Calculated properties

Hf2S3Se (P3m1, trigonal) by r2SCAN meta-GGA → theoretical energy band gap 0.88 eV
alpha-LiFeO2-type LiInO2, -2% strain applied along the [001] axis by DFT (PBEsol) (remark: without LO-TO splitting) → highest phonon wavenumber at q = 0 (without LO–TO splitting) 528 1/cm